Formula	Case	Functional	Remark	Average position of the lowest Ti d state in the conduction band above E<sub>VBM</sub> [eV]	Lower edge of the lowest Ti d band in the conduction band relative to the VBM [eV]	top of the lowest Ti d-state band in the conduction band, VBM-referenced [eV]	Electron filling of the lowest Ti d-derived level in the conduction band [%]	Titanium share of the lowest Ti d band in the conduction band [%]
Fd-3m Si with [Ti_Si] = 1.5×10²¹ cm⁻³ (3.12% of lattice sites)	neutral dopants in a periodic supercell, undoped r2SCAN lattice parameters, without SOC	HSE06 on r2SCAN geometries	not checked against measurements	1.48	1.34	1.59	0.0	57